Formula & Space group & Method & K$_{0}$ [GPa] \\
\hline
Rh$_{5}$Ru$_{4}$ & No. 139 & r²SCAN & 303 \\